Computed values

Within vdW-DF3-opt2, Al$_\text{Ta}$ in MAX-phase Ta$_{2}$GaC (substituted fraction x = 1/16) is found to have a DOS within ~0.4 eV of E$_{F}$ of 0.347 states/eV per atom.

Cu$_\text{Ge}^{0}$ in Pt$_{2}$Cu$_{5}$Ge in Pbam, no. 55 (supercell of 32 atoms) was studied in HISS, where its DOS within ~0.4 eV of E$_{F}$ equals 0.212 states/eV per atom.

Within HISS, Sc$_\text{Hf}$ in HfAuCu$_{4}$ in F$\bar{4}$3m, no. 216 (substituted fraction x = 1/4) is found to have a DOS within ~0.4 eV of E$_{F}$ of 0.318 states/eV per atom.

Within optB88-vdW, Ti$_{2}$PtSi$_{2}$ in P4/mbm, no. 127 is found to have a DOS within ~0.4 eV of E$_{F}$ of 0.639 states/eV per atom.

RuIr$_{3}$O$_{8}$ in Immm, no. 71 was studied in PBEsol, where its DOS within ~0.4 eV of E$_{F}$ equals 0.471 states/eV per atom.

A substitutional vanadium impurity at the Ti site (next to 2 As, 3 Ga and 10 Ti) in Ti$_{10}$Ga$_{3}$As$_{3}$ in P$\bar{6}$2m, no. 189 (substituted fraction x = 1/20) was studied in PBEsol, where its DOS within ~0.4 eV of E$_{F}$ equals 0.779 states/eV per atom, its spin polarisation near the Fermi level equals 1.51 % and its maximum local spin moment equals 0.477 Bohr magnetons.

A neutral Ga interstitial in Ca2ZnGa3Al4 in P-4m2 (30-atom cell) was studied in r²SCAN+D4, where its DOS within ~0.4 eV of E$_{F}$ equals 0.255 states/eV per atom.

ZnPbSe$_{2}$ in P4/mmm, no. 123 was studied in LDA (VWN), where its DOS within ~0.4 eV of E$_{F}$ equals 0.245 states/eV per atom.

Mn$_\text{Ti}$ (site 1 of 3) in Ti$_{10}$Ga$_{6}$N in P$\bar{3}$1m, no. 162 (substituted fraction x = 1/20) was studied in PBEsol, where its DOS within ~0.4 eV of E$_{F}$ equals 0.877 states/eV per atom.

Mg$_{2}$MnNi$_{3}$ in P6$_{3}$/mmc, no. 194 was studied in r2SCAN, where its DOS within ~0.4 eV of E$_{F}$ equals 0.566 states/eV per atom, its spin polarisation near the Fermi level equals -6.65 %, its Voigt–Reuss–Hill shear modulus equals 61.46 GPa, its Young's modulus (Voigt–Reuss–Hill average) equals 157.0 GPa, its C11 equals 212.1 GPa and its C12 equals 73.19 GPa.

Cu$_\text{Ni}$ in NbNi$_{2}$Si$_{2}$ in I4/mmm, no. 139 (substituted fraction x = 1/10) was studied in TM, where its DOS within ~0.4 eV of E$_{F}$ equals 0.491 states/eV per atom.

Within r²SCAN+SOC, Y$_{8}$C$_{2}$Bi$_{3}$Sb in Amm2, no. 38 is found to have a DOS within ~0.4 eV of E$_{F}$ of 0.683 states/eV per atom.